Calculated properties

TiS2O6 [P-3m1], on the lattice of ZrS2O6 | rev-vdW-DF2 | optical absorption threshold at 10 per micron 2.502 eV | spectral reflectance at 589 nm 20.82 % | 589 nm refractive index 2.674 | optical extinction coefficient at a wavelength of 589 nm 0.094 | 193 nm refractive index 1.524 | optical extinction coefficient at a wavelength of 193 nm 0.600
NbCuS₃ [R-3] | HSE | optical absorption threshold at 10 per micron 1.122 eV | spectral reflectance at 589 nm 54.72 % | 589 nm refractive index 3.355 | optical extinction coefficient at a wavelength of 589 nm 3.267 | 193 nm refractive index 1.946 | optical extinction coefficient at a wavelength of 193 nm 1.754
ordered K₀.₅Rb₀.₅UO₃ [Fm-3m], ε = +3% along [111], all other strain components zero | HSE (remark: doubtful: the result may have an error that comes from the set-up or the analysis) | optical absorption threshold at 10 per micron 5.935 eV | spectral reflectance at 589 nm 11.19 % | 589 nm refractive index 2.006 | optical extinction coefficient at a wavelength of 589 nm 0.000 | 193 nm refractive index 2.815 | optical extinction coefficient at a wavelength of 193 nm 0.593
Zr2PtS6 [P-31m], +2% biaxial strain in the (0001) plane | DFT-LDA | optical absorption threshold at 10 per micron 1.494 eV | spectral reflectance at 589 nm 37.96 % | 589 nm refractive index 3.122 | optical extinction coefficient at a wavelength of 589 nm 1.771 | 193 nm refractive index 1.922 | optical extinction coefficient at a wavelength of 193 nm 1.650
Al₄InBP₆ [Cm] | GGA-PBEsol | optical absorption threshold at 10 per micron 2.862 eV | spectral reflectance at 589 nm 32.43 % | 589 nm refractive index 3.641 | optical extinction coefficient at a wavelength of 589 nm 0.126 | 193 nm refractive index 1.262 | optical extinction coefficient at a wavelength of 193 nm 2.750
CdCu₂SiSe₂Te₂ [C2] | GGA-PBEsol | optical absorption threshold at 10 per micron 1.503 eV | spectral reflectance at 589 nm 34.95 % | 589 nm refractive index 3.537 | optical extinction coefficient at a wavelength of 589 nm 1.079 | 193 nm refractive index 1.674 | optical extinction coefficient at a wavelength of 193 nm 2.143
AgC₄P₃ [Ima2] | B1WC | optical absorption threshold at 10 per micron 1.106 eV | spectral reflectance at 589 nm 37.01 % | 589 nm refractive index 2.265 | optical extinction coefficient at a wavelength of 589 nm 1.930 | 193 nm refractive index 1.103 | optical extinction coefficient at a wavelength of 193 nm 0.889
VMgO₃ [Cmcm], under biaxial strain of -1% in the (010) plane | DSH | optical absorption threshold at 10 per micron 7.564 eV | spectral reflectance at 589 nm 5.523 % | 589 nm refractive index 1.614 | optical extinction coefficient at a wavelength of 589 nm 0.000 | 193 nm refractive index 1.768 | optical extinction coefficient at a wavelength of 193 nm 0.000
ordered Ti₀.₅Zr₀.₅O₂ [C2/m] | r²SCAN | optical absorption threshold at 10 per micron 3.850 eV | spectral reflectance at 589 nm 15.40 % | 589 nm refractive index 2.292 | optical extinction coefficient at a wavelength of 589 nm 0.000 | 193 nm refractive index 2.301 | optical extinction coefficient at a wavelength of 193 nm 1.124 [experiment: Ti0.5Zr0.5O2 (Pbcn): refractive index = 2.2 (film, at 500 nm)]
titanite-type CaGe₂O₅ [C2/c], under 4 GPa | HSE | optical absorption threshold at 10 per micron 6.180 eV | spectral reflectance at 589 nm 8.434 % | 589 nm refractive index 1.819 | optical extinction coefficient at a wavelength of 589 nm 0.000 | 193 nm refractive index 2.124 | optical extinction coefficient at a wavelength of 193 nm 0.182
Ga₆InP₄Sb₃ [Cm], ε = +1.5% along [010], all other strain components zero | r²SCAN | optical absorption threshold at 10 per micron 1.942 eV | spectral reflectance at 589 nm 38.86 % | 589 nm refractive index 4.186 | optical extinction coefficient at a wavelength of 589 nm 0.702 | 193 nm refractive index 1.101 | optical extinction coefficient at a wavelength of 193 nm 2.579
Al₅InSbAs₅ [P3m1], under 2 GPa | HSE | optical absorption threshold at 10 per micron 3.284 eV | spectral reflectance at 589 nm 26.93 % | 589 nm refractive index 3.157 | optical extinction coefficient at a wavelength of 589 nm 0.020 | 193 nm refractive index 1.732 | optical extinction coefficient at a wavelength of 193 nm 2.838